[r2SCAN + harmonic transition-state theory] near-interface trivalent silicon (two Si back bonds, one O back bond), HfO₂ on Si(001), 0.6 Å into the Si from interface 2, the lower (001) face of Si against HfO2, total charge -1, reaction: Si-H → H in one of that atom's back bonds (remark: one path at one site in one model; a carrier stays in the bands, so the reacting atoms have another charge; only H's modes are counted; no tunnelling; the same calculation in HSE06 missed its lab check): kinetic isotope effect on the forward rate, hydrogen over deuterium (at 125 °C) = 1.9, kinetic isotope effect on the forward rate, hydrogen over deuterium (at 400 °C) = 1.6